DFT results

Formula & Case & Functional & Remark & Initial-state N 1s binding-energy shift (relative to the mean line inside the Al0.25Ga0.75N) [eV] \\
\hline
Si3N4 on the polar faces of Al0.25Ga0.75N & model's only N atom bonded to two Al and one Ga in the Al0.25Ga0.75N in a stack & PBEsol on HSE06 geometries & atoms' shifts narrowly missed their lab check; one small model of the interface & -1.54 \\